Calculated properties

| Compound | Space group | Theory | Electronic DOS in a window of about ±0.2 eV centered on the Fermi energy [states/eV per atom] |
|---|---|---|---|
| Ag2AsS3 | Imm2 | optB88-vdW | 0.516 |